Simulation summary

Q: What does r²SCAN give for PdLi in P-6m2, #187 (remark: not checked against measurements)?
A: The electron-phonon coupling constant λ is 0.113, the transport electron-phonon coupling constant λ_tr (along a) is 0.0990, the transport electron-phonon coupling constant λ_tr (along c) is 0.105 and the logarithmic average phonon energy ω_log is 16.4 meV.

Task: estimate the RPBE result for CaCu5-type SrCu5 in P6/mmm (remark: not checked against measurements).
Answer: electron-phonon coupling constant λ 0.268, transport electron-phonon coupling constant λ_tr (along a) 0.252, transport electron-phonon coupling constant λ_tr (along c) 0.272 and logarithmic average phonon energy ω_log 12.6 meV

Task: estimate the RPBE result for MgNiGe in Pnma (remark: not checked against measurements).
Answer: electron-phonon coupling constant λ 0.345, transport electron-phonon coupling constant λ_tr (along a) 0.346, transport electron-phonon coupling constant λ_tr (along b) 0.356, transport electron-phonon coupling constant λ_tr (along c) 0.308 and logarithmic average phonon energy ω_log 13.1 meV

Task: estimate the RPBE result for rock-salt TaC in Fm-3m (remark: not checked against measurements; the phonons aren't converged).
Answer: electron-phonon coupling constant λ 0.868, transport electron-phonon coupling constant λ_tr 1.18 and logarithmic average phonon energy ω_log 19.7 meV
Experimentally, TaC (Fm-3m) has an electron–phonon coupling constant of 0.62.

Task: estimate the r²SCAN result for Heusler LiAg2In in Fm-3m (remark: not checked against measurements).
Answer: electron-phonon coupling constant λ 0.442, transport electron-phonon coupling constant λ_tr 0.443 and logarithmic average phonon energy ω_log 7.34 meV

Q: What does GGA-PBEsol give for B20 PtAl in P213 (remark: not checked against measurements)?
A: The electron-phonon coupling constant λ is 0.138, the transport electron-phonon coupling constant λ_tr is 0.141 and the logarithmic average phonon energy ω_log is 13.9 meV.

Q: What does GGA-PBEsol give for D022 tantalum trialuminide (tetragonal D0_22-ordered, space group I4/mmm (No. 139)) (remark: not checked against measurements)?
A: The electron-phonon coupling constant λ is 0.126, the transport electron-phonon coupling constant λ_tr (along a) is 0.123, the transport electron-phonon coupling constant λ_tr (along c) is 0.150 and the logarithmic average phonon energy ω_log is 26.5 meV.

Task: estimate the r2SCAN + spin-orbit coupling result for Nb3Be2 in P4/mbm (remark: not checked against measurements).
Answer: electron-phonon coupling constant λ 0.734, transport electron-phonon coupling constant λ_tr (along a) 0.734, transport electron-phonon coupling constant λ_tr (along c) 0.758 and logarithmic average phonon energy ω_log 19.2 meV

Q: What does GGA-PBEsol give for SnAuCu in I4/mmm, #139 (remark: not checked against measurements)?
A: The electron-phonon coupling constant λ is 0.434, the transport electron-phonon coupling constant λ_tr (along a) is 0.466, the transport electron-phonon coupling constant λ_tr (along c) is 0.413 and the logarithmic average phonon energy ω_log is 7.56 meV.

Task: estimate the RPBE result for Al2Mg in I4_1/amd, #141 (remark: not checked against measurements).
Answer: electron-phonon coupling constant λ 0.499, transport electron-phonon coupling constant λ_tr (along a) 0.439, transport electron-phonon coupling constant λ_tr (along c) 0.446 and logarithmic average phonon energy ω_log 20.3 meV

Q: What does GGA-PBEsol give for breithauptite (nickel antimonide) in P6_3/mmc, #194 (remark: not checked against measurements)?
A: The electron-phonon coupling constant λ is 0.286, the transport electron-phonon coupling constant λ_tr (along a) is 0.311, the transport electron-phonon coupling constant λ_tr (along c) is 0.347 and the logarithmic average phonon energy ω_log is 14.4 meV.

Q: What does r2SCAN + spin-orbit coupling give for D022 HfAl3 (tetragonal D0_22-ordered, space group I4/mmm (No. 139)) (remark: not checked against measurements)?
A: The electron-phonon coupling constant λ is 0.213, the transport electron-phonon coupling constant λ_tr (along a) is 0.226, the transport electron-phonon coupling constant λ_tr (along c) is 0.209 and the logarithmic average phonon energy ω_log is 23.7 meV.

Q: What does GGA-PBEsol give for fcc calcium in Fm-3m, #225 (remark: not checked against measurements)?
A: The electron-phonon coupling constant λ is 0.148, the transport electron-phonon coupling constant λ_tr is 0.153 and the logarithmic average phonon energy ω_log is 11.8 meV.

Q: What does r²SCAN give for Ni5Al3 in Cmmm (with the a axis shorter than b) (remark: not checked against measurements)?
A: The electron-phonon coupling constant λ is 0.190, the transport electron-phonon coupling constant λ_tr (along a) is 0.215, the transport electron-phonon coupling constant λ_tr (along b) is 0.209, the transport electron-phonon coupling constant λ_tr (along c) is 0.193 and the logarithmic average phonon energy ω_log is 21.2 meV.

Task: estimate the r2SCAN + spin-orbit coupling result for lutetium monosilicide in Cmcm, #63 (remark: not checked against measurements).
Answer: electron-phonon coupling constant λ 0.275, transport electron-phonon coupling constant λ_tr (along a) 0.291, transport electron-phonon coupling constant λ_tr (along b) 0.279, transport electron-phonon coupling constant λ_tr (along c) 0.331 and logarithmic average phonon energy ω_log 19.6 meV

Task: estimate the GGA-PBEsol result for CsCl-type rhodium aluminide (remark: not checked against measurements).
Answer: electron-phonon coupling constant λ 0.116, transport electron-phonon coupling constant λ_tr 0.102 and logarithmic average phonon energy ω_log 20.7 meV

Q: What does r²SCAN give for Al3Pt2 in P-3m1, #164 (remark: not checked against measurements)?
A: The electron-phonon coupling constant λ is 0.173, the transport electron-phonon coupling constant λ_tr (along a) is 0.173, the transport electron-phonon coupling constant λ_tr (along c) is 0.161 and the logarithmic average phonon energy ω_log is 20.6 meV.

Q: What does RPBE give for CrB-type zirconium monosilicide (remark: not checked against measurements)?
A: The electron-phonon coupling constant λ is 0.160, the transport electron-phonon coupling constant λ_tr (along a) is 0.153, the transport electron-phonon coupling constant λ_tr (along b) is 0.161, the transport electron-phonon coupling constant λ_tr (along c) is 0.159 and the logarithmic average phonon energy ω_log is 24.2 meV.

Q: What does GGA-PBEsol give for Au in Fm-3m (remark: not checked against measurements)?
A: The electron-phonon coupling constant λ is 0.165, the transport electron-phonon coupling constant λ_tr is 0.165 and the logarithmic average phonon energy ω_log is 9.35 meV.
When it is measured, the electron–phonon coupling constant is 0.13 (femtosecond pump-probe reflectivity).

Q: What does GGA-PBEsol give for ordered PtCd0.5Zn0.5 in P4/mmm, #123 (remark: not checked against measurements)?
A: The electron-phonon coupling constant λ is 0.136, the transport electron-phonon coupling constant λ_tr (along a) is 0.141, the transport electron-phonon coupling constant λ_tr (along c) is 0.141 and the logarithmic average phonon energy ω_log is 11.4 meV.

Q: What does r2SCAN + spin-orbit coupling give for B2 ScRu in Pm-3m (remark: not checked against measurements)?
A: The electron-phonon coupling constant λ is 0.385, the transport electron-phonon coupling constant λ_tr is 0.354 and the logarithmic average phonon energy ω_log is 18.0 meV.

Task: estimate the RPBE result for Heusler SnCuRh2 in Fm-3m, #225 (remark: not checked against measurements).
Answer: electron-phonon coupling constant λ 0.101, transport electron-phonon coupling constant λ_tr 0.111 and logarithmic average phonon energy ω_log 12.0 meV

Task: estimate the GGA-PBEsol result for D022 Ni3V (remark: not checked against measurements).
Answer: electron-phonon coupling constant λ 0.191, transport electron-phonon coupling constant λ_tr (along a) 0.206, transport electron-phonon coupling constant λ_tr (along c) 0.190 and logarithmic average phonon energy ω_log 25.2 meV

Q: What does GGA-PBEsol give for ZrSi2-type LuGe2 (remark: not checked against measurements)?
A: The electron-phonon coupling constant λ is 0.499, the transport electron-phonon coupling constant λ_tr (along a) is 0.555, the transport electron-phonon coupling constant λ_tr (along b) is 0.499, the transport electron-phonon coupling constant λ_tr (along c) is 0.540 and the logarithmic average phonon energy ω_log is 13.8 meV.